Calculated properties

We ran r2SCAN+rVV10+SOC on K₂Sc₂Bi₂Se (I4/mmm, no. 139) and found that its mean density of states in a window of roughly ±0.4 eV centred on E_F is 0.227 states/eV per atom.

When a neutral Ti vacancy defect (site 2 of 2) in ordered Hf₀.₂Ti₀.₈C (R-3m, no. 166) (40-atom supercell) is calculated with r2SCAN+SOC, the mean density of states in a window of roughly ±0.4 eV centred on E_F is 0.243 states/eV per atom.

When a neutral Co vacancy defect in inverse Heusler Fe₂CoSi (F-43m, no. 216) (32-atom supercell) is calculated with PBEsol, the mean density of states in a window of roughly ±0.4 eV centred on E_F is 0.600 states/eV per atom, the spin polarization around the Fermi energy is 13.17 %, the net magnetic moment of the simulation cell (spin only) is 36.39 μB and the maximum atom-resolved spin moment is 2.612 μB.

When Hf incorporated on the Sc sublattice in Sc₂SnAs (R-3m, no. 166) (1 in every 14 substituted) is calculated with optB88-vdW, the mean density of states in a window of roughly ±0.4 eV centred on E_F is 0.402 states/eV per atom.

When the neutral Nb self-interstitial in NbW₃S₃Se₅ (Pm, no. 6) (24-atom supercell) is calculated with GFN1-xTB (tight binding) (remark: doubtful: the cells may differ in a second way, such as a distortion that only some of them made, so their differences needn't come from the stated change), the mean density of states in a window of roughly ±0.4 eV centred on E_F is 0.517 states/eV per atom.

When Ni₂GaSi (P4/mmm, no. 123) is calculated with SOGGA, the mean density of states in a window of roughly ±0.4 eV centred on E_F is 0.266 states/eV per atom.

When K incorporated on the Cs sublattice in Cs₂TcF₆ (P-3m1, no. 164) (x_K = 16.7%) is calculated with MGGAC, the mean density of states in a window of roughly ±0.4 eV centred on E_F is 0.933 states/eV per atom.

We ran r2SCAN+SOC on Hf3ZrTiN5 (R3m) and found that its mean density of states in a window of roughly ±0.4 eV centred on E_F is 0.321 states/eV per atom.

When Pt5Cu (Cmmm) is calculated with MS-PBEl, the mean density of states in a window of roughly ±0.4 eV centred on E_F is 1.051 states/eV per atom.

When Sc incorporated on the In sublattice (site 1 of 2) in super-Cmcm indium monoantimonide (1 in every 12 substituted) is calculated with LDA, the mean density of states in a window of roughly ±0.4 eV centred on E_F is 0.405 states/eV per atom.

We ran r2SCAN+SOC on a neutral Rh interstitial in Rh2Al3 (P-3m1) (30-atom cell) and found that its mean density of states in a window of roughly ±0.4 eV centred on E_F is 0.371 states/eV per atom.

When Y₂Rh₃Cu (R-3m, no. 166) is calculated with HSE12, the mean density of states in a window of roughly ±0.4 eV centred on E_F is 0.506 states/eV per atom.

We ran PBEsol on La incorporated on the Th sublattice in Mg₂Th (Fd-3m, no. 227) (1 in every 8 substituted) and found that its mean density of states in a window of roughly ±0.4 eV centred on E_F is 0.985 states/eV per atom.

We ran LDA on Zr incorporated on the Nb sublattice in Ti₂NbSn (P4₂/mmc, no. 131) (1 in every 8 substituted) and found that its mean density of states in a window of roughly ±0.4 eV centred on E_F is 1.418 states/eV per atom.

When a neutral Nb vacancy defect in HfNbMn₂ (Fm-3m, no. 225) (32-atom supercell) is calculated with r²SCAN, the mean density of states in a window of roughly ±0.4 eV centred on E_F is 0.739 states/eV per atom, the spin polarization around the Fermi energy is -57.18 %, the net magnetic moment of the simulation cell (spin only) is 10.71 μB and the maximum atom-resolved spin moment is 1.740 μB.

We ran optB88-vdW on MgPtAl₅ (P4/mmm, no. 123) and found that its mean density of states in a window of roughly ±0.4 eV centred on E_F is 0.336 states/eV per atom.